* Ga3Bi2SbSe6Te3 (space group P31m): PET-OMAD-S (machine-learned potential) (remark: doubtful: it includes the strain energy of another functional's geometry) mixing enthalpy with respect to P3m1 GaSbSe2Te and P3m1 GaBiSe2Te -0.009 meV/atom